Computed values

Q: What does HISS give for NbAg5 [P4/mmm, tetragonal]?
A: The mean atomic volume is 18 A^3/atom.

Task: estimate the PET-OMat-S (machine-learned potential) result for LiNi4Sb [F-43m, cubic] (remark: without LO-TO splitting).
Answer: highest phonon wavenumber at q = 0 (without LO–TO splitting) 364 cm^-1